Relaxed structures from a DFT study of a free-standing (001) film of 6 cation layers cut from monoclinic (P21/c) ZrO2; 2×1 cell, bare, doped with 2 La for Zr and 1 O vacancy per 54 Å² cell

They can include metastable forms, forms that only their symmetry keeps from distorting, and reference structures, such as a clean host or a free molecule. Many lattices were held, and may come from another functional. Learned potentials proposed many of the starting structures, and made any amorphous part.

A film (2 La, 47 O and 22 Zr atoms), relaxed in r2SCAN+rVV10:
71
Lattice="10.2594 0 0 0 5.2336 0 0 0 29.5" pbc="T T F"
O 9.238 1.443 6.983
O 6.863 4.287 7.036
O 4 4.314 7.06
O 1.029 4.062 7.218
Zr 8.05 0.293 8.001
Zr 5.482 3.333 8.01
Zr 0.085 2.634 8.144
Zr 2.544 4.82 8.276
O 1.648 1.455 8.625
O 6.701 1.703 8.574
O 8.966 3.933 9.148
O 3.882 3.576 9.463
O 3.863 0.903 9.582
O 9.133 1.285 9.654
O 6.338 4.029 9.778
O 1.227 3.783 9.883
Zr 2.614 2.254 10.501
Zr 7.608 2.446 10.469
Zr 4.802 4.942 10.922
Zr 9.982 4.961 10.851
O 6.371 1.095 11.31
O 1.256 0.988 11.35
O 8.407 3.877 11.809
O 3.251 3.82 11.962
O 3.692 1.247 12.187
O 8.801 1.294 12.176
O 5.722 4.084 12.644
O 0.505 4.159 12.692
Zr 7.282 0.183 13.105
Zr 2.131 0.153 13.157
Zr 9.517 2.761 13.523
Zr 4.374 2.779 13.552
O 5.998 1.531 13.949
O 0.899 1.582 13.943
O 7.958 3.889 14.48
O 2.799 3.887 14.567
O 3.267 1.211 14.802
O 8.396 1.205 14.758
O 0.019 3.479 15.446
O 5.197 3.569 15.354
Zr 6.838 2.335 15.733
Zr 1.712 2.33 15.794
Zr 3.923 4.94 16.213
Zr 9.085 4.975 16.17
O 0.513 0.846 16.527
O 5.559 0.941 16.585
O 7.502 3.858 17.128
O 2.354 3.849 17.208
O 7.971 1.317 17.311
O 2.843 1.305 17.432
O 4.758 4.129 18.04
O 9.793 4.33 18.17
Zr 6.407 0.133 18.338
Zr 1.285 0.194 18.445
Zr 8.628 2.768 18.771
Zr 3.432 2.78 18.899
O 0.005 1.641 19.117
O 5.029 1.407 19.308
O 7.523 1.249 19.775
O 1.867 3.906 19.812
O 7.073 3.916 19.791
O 2.375 1.282 20.028
Zr 6.026 2.383 20.77
O 4.324 3.459 20.812
Zr 0.818 2.395 21.05
O 9.178 3.096 21.008
La 8.494 0.093 21.526
La 2.844 4.973 21.814
O 0.444 0.594 21.879
O 6.526 1.257 22.267
O 1.892 3.15 22.517

A film (2 La, 47 O and 22 Zr atoms), relaxed in r2SCAN+rVV10:
71
Lattice="10.2594 0 0 0 5.2336 0 0 0 29.5" pbc="T T F"
O 9.275 1.46 6.993
O 6.895 4.307 7.047
O 4.033 4.333 7.075
O 1.065 4.079 7.233
Zr 8.086 0.311 8.009
Zr 5.516 3.352 8.024
Zr 0.12 2.65 8.155
Zr 2.578 4.837 8.293
O 1.681 1.471 8.641
O 6.736 1.721 8.582
O 9.001 3.951 9.153
O 3.915 3.594 9.479
O 3.896 0.921 9.598
O 9.168 1.302 9.664
O 6.372 4.046 9.79
O 1.26 3.799 9.9
Zr 2.647 2.271 10.519
Zr 7.643 2.465 10.477
Zr 4.835 4.96 10.937
Zr 10.017 4.979 10.861
O 6.408 1.111 11.317
O 1.291 1.006 11.366
O 8.444 3.896 11.809
O 3.284 3.838 11.979
O 3.726 1.265 12.205
O 8.838 1.313 12.189
O 5.755 4.103 12.659
O 0.535 4.186 12.718
Zr 7.318 0.199 13.111
Zr 2.165 0.171 13.177
Zr 9.561 2.77 13.535
Zr 4.404 2.799 13.567
O 0.952 1.613 13.957
O 6.032 1.55 13.952
O 8.008 3.909 14.465
O 2.831 3.907 14.588
O 3.311 1.231 14.825
O 8.433 1.222 14.775
O 5.232 3.593 15.371
O 0.043 3.461 15.491
Zr 6.869 2.357 15.733
Zr 1.763 2.348 15.83
Zr 3.967 4.969 16.233
Zr 9.122 4.984 16.167
O 0.588 0.82 16.517
O 5.589 0.983 16.609
O 7.566 3.852 17.078
O 2.416 3.866 17.233
O 7.984 1.301 17.332
O 2.911 1.329 17.476
O 4.795 4.204 18.095
O 9.824 4.375 18.214
Zr 1.366 0.176 18.436
Zr 6.391 0.25 18.417
Zr 8.666 2.76 18.673
O 0.101 1.69 19.039
Zr 3.583 2.782 18.992
O 5.183 1.553 19.41
O 7.239 3.995 19.653
O 1.88 3.866 19.846
O 7.692 1.276 19.898
O 2.426 1.233 20.076
O 9.22 3.162 20.936
O 4.339 3.594 20.884
Zr 0.815 2.322 20.985
Zr 8.632 5.097 21.07
La 6.307 2.669 21.299
O 0.222 0.504 21.717
La 2.736 4.894 21.844
O 7.188 4.915 22.288
O 1.887 2.968 22.507

A film (2 La, 47 O and 22 Zr atoms), relaxed in r2SCAN+rVV10:
71
Lattice="10.2594 0 0 0 5.2336 0 0 0 29.5" pbc="T T F"
O 9.241 1.474 6.985
O 6.869 4.32 7.033
O 4.007 4.354 7.063
O 1.045 4.082 7.213
Zr 8.049 0.328 8.003
Zr 5.486 3.369 8.009
Zr 0.088 2.666 8.143
Zr 2.548 4.849 8.282
O 1.637 1.475 8.644
O 6.698 1.736 8.577
O 8.976 3.972 9.139
O 3.887 3.603 9.466
O 3.856 0.933 9.597
O 9.129 1.324 9.658
O 6.346 4.072 9.773
O 1.239 3.823 9.877
Zr 2.612 2.287 10.514
Zr 7.606 2.482 10.471
Zr 9.991 4.992 10.842
Zr 4.806 4.973 10.925
O 6.367 1.135 11.318
O 1.243 1.042 11.377
O 8.421 3.913 11.795
O 3.264 3.85 11.963
O 3.685 1.275 12.206
O 8.8 1.321 12.185
O 5.737 4.107 12.638
O 0.54 4.154 12.648
Zr 7.285 0.219 13.109
Zr 2.125 0.181 13.168
Zr 9.537 2.795 13.51
Zr 4.381 2.817 13.555
O 5.987 1.549 13.96
O 0.876 1.564 13.999
O 7.986 3.921 14.447
O 2.821 3.926 14.566
O 8.394 1.248 14.784
O 3.26 1.259 14.826
O 5.22 3.632 15.35
O 0.095 3.604 15.359
Zr 6.84 2.372 15.736
Zr 1.722 2.382 15.818
Zr 3.95 4.996 16.214
Zr 9.092 4.982 16.154
O 0.441 1.005 16.637
O 5.533 1.042 16.626
O 7.562 3.85 17.053
O 2.399 3.913 17.207
O 7.929 1.291 17.371
O 2.846 1.364 17.469
O 9.933 4.174 18.037
O 4.772 4.237 18.077
Zr 1.32 0.204 18.423
Zr 6.317 0.329 18.451
Zr 8.643 2.768 18.68
Zr 3.539 2.841 18.978
O 10.108 1.372 19.293
O 5.09 1.606 19.427
O 7.276 4.096 19.605
O 1.827 3.898 19.839
O 7.562 1.4 19.964
O 2.354 1.287 20.054
O 9.293 3.314 20.825
O 4.31 3.725 20.843
Zr 8.69 0.006 21.022
Zr 0.806 2.355 21.023
La 6.293 2.851 21.311
O 0.204 0.6 21.893
La 2.698 4.959 21.852
O 7.253 4.917 22.248
O 1.916 3.006 22.515

A film (2 La, 47 O and 22 Zr atoms), relaxed in r2SCAN+rVV10:
71
Lattice="10.2594 0 0 0 5.2336 0 0 0 29.5" pbc="T T F"
O 9.183 1.601 6.997
O 3.972 4.497 7.037
O 6.84 4.464 7.005
O 1.015 4.188 7.186
Zr 7.986 0.465 8.02
Zr 5.453 3.518 7.98
Zr 0.038 2.8 8.134
Zr 2.506 4.977 8.256
O 1.567 1.587 8.649
O 6.641 1.885 8.593
O 8.946 4.12 9.132
O 3.859 3.727 9.436
O 3.809 1.059 9.558
O 9.067 1.474 9.676
O 6.327 4.257 9.727
O 1.212 3.963 9.848
Zr 2.573 2.415 10.484
Zr 7.548 2.633 10.482
Zr 9.96 5.13 10.827
Zr 4.77 5.109 10.893
O 6.302 1.301 11.347
O 1.198 1.189 11.388
O 8.399 4.057 11.789
O 3.249 3.979 11.926
O 3.65 1.393 12.158
O 8.742 1.462 12.204
O 0.538 4.237 12.59
O 5.751 4.181 12.556
Zr 2.101 0.287 13.134
Zr 7.235 0.353 13.115
Zr 4.388 2.92 13.51
Zr 9.488 2.954 13.509
O 0.771 1.612 14.038
O 5.903 1.574 14.062
O 7.977 4.098 14.45
O 2.844 4.022 14.505
O 3.229 1.368 14.74
O 8.334 1.452 14.806
O 5.273 3.789 15.246
O 0.135 3.847 15.28
Zr 1.677 2.491 15.72
Zr 6.776 2.461 15.842
Zr 9.039 5.161 16.122
Zr 4.005 5.102 16.158
O 5.423 1.251 16.836
O 0.258 1.436 16.826
O 2.407 3.966 17.097
O 7.561 3.971 17.074
O 2.764 1.32 17.261
O 7.846 1.283 17.374
O 4.907 4.198 17.891
O 9.948 4.494 17.911
Zr 1.378 0.184 18.22
Zr 6.5 0.1 18.437
La 9.111 2.633 18.891
La 3.573 2.744 18.956
O 0.935 1.599 19.727
O 5.029 1.023 19.78
O 7.083 3.832 19.885
O 2.516 4.736 19.901
O 7.674 1.124 20.102
O 9.883 4.183 20.731
Zr 6.358 2.33 21.242
O 4.503 3.224 21.276
Zr 0.901 0.4 21.387
Zr 4.204 5.173 21.384
Zr 8.142 4.911 21.616
O 6.031 0.523 22.176
O 2.638 0.507 22.395
O 9.557 0.873 22.401
O 7.494 3.266 22.503

A film (2 La, 47 O and 22 Zr atoms), relaxed in r2SCAN+rVV10:
71
Lattice="10.2594 0 0 0 5.2336 0 0 0 29.4" pbc="T T F"
O 8.52 1.198 7.011
O 0.455 3.852 7.006
O 3.426 3.824 7.239
O 6.208 3.973 7.304
Zr 9.772 2.403 7.974
Zr 7.399 0.022 8.149
Zr 1.885 4.669 8.102
O 1.162 1.324 8.463
Zr 4.809 3.115 8.47
O 6.17 1.461 8.999
O 8.512 3.707 9.13
O 3.608 1.479 9.35
O 8.765 1.079 9.61
O 0.74 3.676 9.558
O 3.306 4.077 9.825
O 6.015 4.09 9.955
Zr 2.047 2.315 10.436
Zr 7.486 2.375 10.592
Zr 4.722 0.309 10.656
Zr 9.702 4.849 10.821
O 1.033 0.785 11.179
O 5.999 1.55 11.644
O 8.269 3.782 11.857
O 3.344 1.805 12.015
O 0.635 3.541 12.141
O 8.758 1.218 12.157
O 4.625 4.463 12.443
La 2.107 5.172 13.229
La 7 5.199 13.415
Zr 9.615 2.583 13.517
Zr 4.516 2.69 13.544
O 6.227 1.978 14.145
O 0.913 1.574 14.236
O 8.433 3.803 14.645
O 3.246 3.768 14.726
O 3.499 1.256 14.83
O 8.53 1.259 15.001
O 0.635 3.989 15.134
O 5.731 4.112 15.189
Zr 1.969 2.486 15.859
Zr 7.124 2.584 15.962
Zr 4.298 5.112 16.245
Zr 9.486 5.068 16.183
O 5.805 1.238 16.793
O 0.576 1.296 16.895
O 7.912 4.121 17.15
O 2.734 4.031 17.228
O 3.117 1.445 17.43
O 8.193 1.487 17.626
O 5.25 4.166 17.918
O 0.126 4.092 17.96
Zr 1.631 0.303 18.479
Zr 6.723 0.295 18.527
Zr 9.171 2.779 18.904
Zr 3.832 3.001 18.877
O 5.178 1.439 19.516
O 0.066 1.114 19.686
O 7.636 3.931 19.677
O 2.614 4.365 19.811
O 2.541 1.699 19.934
O 7.708 1.272 20.258
O 4.873 3.849 20.675
O 10.061 3.523 20.779
Zr 3.913 0.442 21.101
Zr 6.38 2.616 21.224
Zr 8.699 4.95 21.342
Zr 0.959 1.875 21.419
O 5.378 1.256 22.186
O 2.443 0.897 22.335
O 9.822 0.944 22.394
O 7.494 3.815 22.359

A film (2 La, 47 O and 22 Zr atoms), relaxed in r2SCAN+rVV10:
71
Lattice="10.2594 0 0 0 5.2336 0 0 0 29.5" pbc="T T F"
O 8.606 1.261 7.023
O 0.461 3.943 7.052
O 3.383 3.908 7.211
O 6.182 4.109 7.285
Zr 9.824 2.482 8.012
Zr 7.43 0.118 8.11
Zr 1.89 4.734 8.175
Zr 4.779 3.183 8.398
O 1.214 1.402 8.466
O 6.203 1.601 8.808
O 8.524 3.817 9.102
O 3.653 1.506 9.408
O 0.74 3.672 9.601
O 8.752 1.165 9.717
O 3.315 4.078 9.812
O 5.974 4.109 9.939
Zr 7.345 2.521 10.405
Zr 2.061 2.331 10.485
Zr 4.647 0.294 10.763
Zr 9.707 4.854 10.891
O 1.187 0.672 11.103
O 6.211 1.32 11.526
O 8.309 3.589 11.864
O 3.431 1.776 12.07
O 0.704 3.448 12.185
O 9.122 0.886 12.443
O 4.567 4.427 12.503
La 2.051 5.174 13.305
La 7.056 5.149 13.43
Zr 9.647 2.535 13.57
Zr 4.487 2.697 13.682
O 6.245 1.957 14.097
O 0.935 1.573 14.375
O 8.432 3.756 14.69
O 3.201 3.785 14.825
O 3.492 1.261 14.919
O 8.507 1.23 15.08
O 0.623 3.991 15.21
O 5.692 4.051 15.208
Zr 1.946 2.476 15.971
Zr 7.114 2.553 15.988
Zr 9.466 5.051 16.249
Zr 4.284 5.085 16.308
O 5.803 1.191 16.812
O 0.543 1.297 17.024
O 7.878 4.105 17.168
O 2.726 4.005 17.324
O 3.107 1.408 17.507
O 8.171 1.461 17.689
O 0.11 4.059 18.026
O 5.244 4.123 17.959
Zr 6.726 0.241 18.572
Zr 1.63 0.254 18.562
Zr 9.204 2.699 18.967
Zr 3.837 2.964 18.952
O 5.182 1.399 19.565
O 7.668 3.877 19.709
O 0.066 1.034 19.791
O 2.62 4.326 19.899
O 2.541 1.662 20.011
O 7.716 1.217 20.312
O 4.904 3.823 20.716
O 10.084 3.459 20.843
Zr 3.927 0.406 21.166
Zr 6.401 2.575 21.267
Zr 8.728 4.903 21.383
Zr 0.969 1.817 21.514
O 5.388 1.23 22.241
O 2.464 0.849 22.414
O 7.514 3.772 22.398
O 9.828 0.883 22.477

A film (2 La, 47 O and 22 Zr atoms), relaxed in r2SCAN+rVV10:
71
Lattice="10.2594 0 0 0 5.2336 0 0 0 29.5" pbc="T T F"
O 6.686 4.177 6.987
O 3.745 4.256 7.046
O 8.847 1.277 7.213
O 0.874 3.59 7.321
Zr 5.249 3.26 7.915
Zr 7.606 0.148 8.24
Zr 9.969 2.416 8.345
Zr 2.292 4.562 8.331
O 6.288 1.638 8.682
O 0.966 0.91 8.952
O 8.735 3.853 9.34
O 3.692 3.358 9.452
O 3.45 0.693 9.626
O 6.118 4.135 9.583
O 8.673 1.209 9.896
O 1.114 3.599 9.974
Zr 7.102 2.457 10.65
Zr 10.079 5.102 10.579
Zr 2.509 2.136 10.725
Zr 4.574 4.828 10.93
O 6.12 0.908 11.31
O 0.956 1.201 11.582
O 3.164 3.672 12.042
O 3.678 1.134 12.249
O 5.799 3.552 12.177
O 8.255 2.147 12.35
O 9.74 4.428 12.482
La 7.224 0.062 13.306
La 1.822 5.176 13.492
Zr 4.448 2.632 13.625
Zr 9.539 2.781 13.781
O 1.053 2.01 14.158
O 5.974 1.592 14.353
O 3.237 3.816 14.797
O 8.283 3.908 14.886
O 3.343 1.271 15.014
O 8.546 1.351 15.076
O 5.675 3.992 15.174
O 0.509 4.119 15.332
Zr 1.938 2.579 16.008
Zr 6.995 2.55 16.01
Zr 4.301 5.123 16.258
Zr 9.313 5.1 16.426
O 0.542 1.313 16.911
O 5.75 1.221 16.956
O 2.695 4.134 17.293
O 7.818 3.98 17.363
O 3.058 1.541 17.569
O 8.159 1.374 17.737
O 5.189 4.155 17.983
O 0.042 4.132 18.105
Zr 1.577 0.375 18.561
Zr 6.607 0.289 18.683
Zr 9.034 2.811 19.011
Zr 3.76 3.044 18.976
O 5.095 1.464 19.641
O 0.001 1.186 19.747
O 7.519 3.951 19.847
O 2.532 4.411 19.886
O 2.47 1.743 20.056
O 7.622 1.3 20.385
O 4.796 3.892 20.775
O 9.944 3.556 20.894
Zr 3.806 0.473 21.219
Zr 6.279 2.638 21.354
Zr 0.859 1.909 21.504
Zr 8.586 4.961 21.491
O 5.264 1.286 22.312
O 2.323 0.905 22.438
O 9.725 0.98 22.488
O 7.384 3.828 22.513

A film (2 La, 47 O and 22 Zr atoms), relaxed in r2SCAN+rVV10:
71
Lattice="10.2594 0 0 0 5.2336 0 0 0 29.5" pbc="T T F"
O 6.325 4.759 7.009
O 8.571 1.876 7.118
O 3.454 5.028 7.12
O 0.485 4.427 7.201
Zr 4.879 3.883 7.951
Zr 7.352 0.767 8.153
Zr 9.705 3.107 8.175
Zr 1.918 0.041 8.318
O 0.998 1.876 8.645
O 5.973 2.212 8.65
O 8.351 4.384 9.197
O 3.278 3.903 9.421
O 5.767 4.668 9.671
O 0.639 4.257 9.816
O 8.351 1.698 9.854
O 3.006 1.147 10.004
Zr 1.853 2.71 10.529
Zr 6.822 2.968 10.548
Zr 9.366 0.074 10.921
Zr 4.234 5.202 11.038
O 0.475 1.598 11.456
O 5.469 1.695 11.455
O 8.195 3.806 11.86
O 3.066 3.622 12.018
O 5.683 4.114 12.246
O 8.196 1.037 12.406
O 0.429 4.401 12.475
O 3.468 0.821 12.916
Zr 4.616 2.566 13.253
La 9.734 2.398 13.469
Zr 7.16 4.979 13.511
Zr 1.943 4.828 13.62
O 5.823 1.15 14.315
O 3.145 3.397 14.634
O 1.406 1.258 14.672
O 8.284 3.794 14.719
O 5.792 3.607 14.751
O 8.409 1.037 15.167
O 0.638 3.949 15.213
Zr 6.989 2.354 15.905
La 4.461 5.081 15.988
Zr 1.692 2.551 16.286
Zr 9.358 4.816 16.381
O 6.118 0.98 17.074
O 0.49 1.119 17.22
O 8.352 3.194 17.161
O 2.924 3.911 17.326
O 3.116 1.367 17.403
O 5.577 3.664 17.651
O 0.467 3.661 17.882
O 8.45 0.557 17.996
Zr 1.83 0.016 18.544
Zr 9.404 2.246 18.827
Zr 4.053 2.782 18.825
Zr 6.699 5.064 18.784
O 5.308 1.236 19.564
O 7.915 3.474 19.641
O 0.258 0.558 19.865
O 2.9 4.103 19.863
O 2.73 1.459 19.969
O 5.373 3.867 20.372
O 7.788 0.834 20.463
O 0.035 3.062 20.683
Zr 4.096 0.241 21.123
Zr 6.616 2.374 21.205
Zr 8.999 4.569 21.289
Zr 1.116 1.478 21.51
O 5.372 1.276 22.23
O 7.75 3.495 22.348
O 2.607 0.487 22.372
O 10.002 0.532 22.491
